DFT results

Crystal & System & Functional & Remark & Result \\
\hline
originally unterminated anatase TiO$_2$(101) in which 5.2 oxygen atoms per nm² have each been exchanged for 2 bromine & reaction O(surface) + 2 HBr(g) → 2 Br(surface) + H2O(g), lateral cell area of 1.16 nm² & r²SCAN+rVV10 & not checked against measurements; a rebuilt layer, which a real surface needn't reach & mean energy change of the reaction on going from zero to this coverage -0.53 eV; interval-averaged reaction energy (coverage from 3.4/nm² to the current coverage) 0.28 eV \\
Si(111):H, one H on each top Si atom, after substituting I for 0.9 H per nm² & reaction H(surface) + HI(g) → I(surface) + H2(g), lateral cell area of 1.15 nm² & rev-vdW-DF2//r²SCAN+rVV10 & r2SCAN+rVV10 missed its lab check on metals & mean energy change of the reaction on going from zero to this coverage -1.00 eV \\